Computed values

With DFT-r2SCAN, we obtain for a Cl atom occupying a S lattice site (ClS) (site 2 of 2) in trigonal Cd₃SSeTe in P3m1 (1 in 6) (remark: doubtful) a total spin moment per cell of 0.482 Bohr magnetons and a maximum spin magnetic moment on a single atom of 0.022 Bohr magnetons.
Calculations on a neutral zinc vacancy defect in ZnV<sub>2</sub>O<sub>6</sub> in No. 5 (36 atoms per supercell) with DFT (LDA) yield a total spin moment per cell of 0.000 Bohr magnetons and a maximum spin magnetic moment on a single atom of 0.000 Bohr magnetons.
With DFT-PBEsol, we obtain for substitutional boron in diamond (C) (site fraction 1/54) (remark: doubtful) a total spin moment per cell of 0.330 Bohr magnetons and a maximum spin magnetic moment on a single atom of 0.013 Bohr magnetons.
With PBE+D3(BJ), we obtain for I substituting for Se (site 1 of 2) in Al4TeSe2S in P3m1 (1 in 8) (remark: doubtful: the moment doesn't fit the electron count, so bands are partly filled on this k-mesh) a total spin moment per cell of 0.780 Bohr magnetons and a maximum spin magnetic moment on a single atom of 0.043 Bohr magnetons.
Calculations on a neutral Ga vacancy (site 1 of 2) in CaGa4O7 in C2/c (24-atom cell) with LAK yield a total spin moment per cell of 3 Bohr magnetons and a maximum spin magnetic moment on a single atom of 0.738 Bohr magnetons.
With DFT-r2SCAN, we obtain for gallium on the zinc site (site 4 of 6) in Zn<sub>6</sub>S<sub>2</sub>SeTe<sub>3</sub> in No. 156 (5.56% Ga doping) (remark: doubtful: the moment doesn't fit the electron count, so bands are partly filled on this k-mesh) a total spin moment per cell of 0.876 Bohr magnetons and a maximum spin magnetic moment on a single atom of 0.250 Bohr magnetons.
Calculations on Al substituting for Si in H2ZnSiO4 in Pm (1 in 4) with DFT-PBEsol (remark: doubtful: the moment doesn't fit the electron count, so bands are partly filled on this k-mesh) yield a total spin moment per cell of 0.640 Bohr magnetons and a maximum spin magnetic moment on a single atom of 0.079 Bohr magnetons.
Calculations on a neutral silicon vacancy defect (site 2 of 3) in ordered Ge<sub>0.25</sub>Si<sub>0.75</sub>O<sub>2</sub> in No. 47 (36 atoms per supercell) with DFT-PBEsol (remark: doubtful: the moment doesn't fit the electron count, so bands are partly filled on this k-mesh) yield a total spin moment per cell of 3.375 Bohr magnetons and a maximum spin magnetic moment on a single atom of 0.377 Bohr magnetons.
Calculations on P substituting for S in CsLaS2 in R-3m (1 in 14) with DFT-PBE yield a total spin moment per cell of 0.998 Bohr magnetons and a maximum spin magnetic moment on a single atom of 0.294 Bohr magnetons.
With DFT (LDA), we obtain for a neutral lithium antisite on the silicon site in Li<sub>2</sub>SiO<sub>3</sub> in No. 36 (48 atoms per supercell) a total spin moment per cell of 3 Bohr magnetons and a maximum spin magnetic moment on a single atom of 0.882 Bohr magnetons.
With DFT-PBEsol, we obtain for a neutral niobium vacancy defect in Li<sub>2</sub>TaNbO<sub>6</sub> in No. 146 (40 atoms per supercell) a total spin moment per cell of 5 Bohr magnetons and a maximum spin magnetic moment on a single atom of 0.847 Bohr magnetons.
With PW91, we obtain for silver on the zinc site in rutile ZnF<sub>2</sub> (25% Ag doping, +1.6% biaxial strain in the (001) plane) a total spin moment per cell of 1 Bohr magnetons and a maximum spin magnetic moment on a single atom of 0.548 Bohr magnetons.
Calculations on arsenic on the oxygen site (site 3 of 3) in ordered Sn<sub>0.75</sub>Ge<sub>0.25</sub>O<sub>2</sub> in No. 71 (site fraction 1/16) with DFT-PBEsol (remark: doubtful) yield a total spin moment per cell of 0.407 Bohr magnetons and a maximum spin magnetic moment on a single atom of 0.044 Bohr magnetons.
With rev-vdW-DF2, we obtain for As substituting for Se in MoSeTe in P-6m2 (25% As) (remark: doubtful) a total spin moment per cell of 0.242 Bohr magnetons and a maximum spin magnetic moment on a single atom of 0.138 Bohr magnetons.
Calculations on the neutral aluminum self-interstitial in Al<sub>3</sub>AsSb<sub>2</sub> in No. 115 (24 atoms per supercell) with RPBE (remark: doubtful) yield a total spin moment per cell of 0.000 Bohr magnetons and a maximum spin magnetic moment on a single atom of 0.000 Bohr magnetons.
With r²SCAN+rVV10, we obtain for Mg substituting for Y in M-YTaO4 in C2/c (1 in 4) a total spin moment per cell of 1 Bohr magnetons and a maximum spin magnetic moment on a single atom of 0.161 Bohr magnetons.